- O₂_i molecule in a-In-Ga-Zn-O at an In:Ga:Zn atomic ratio of 2:3:1, charge -1, as a superoxide ion, with O bonded to Ga at 2.13 Å, and O bonded to Ga at 2.12 Å, Zn at 2.18 Å: r2SCAN (remark: a learned potential made the glass) length of the O-O bond 1.332 Å, highest harmonic frequency from a partial Hessian of the defect atoms only 1154 1/cm, average Bader effective charge of the O in question -0.41 e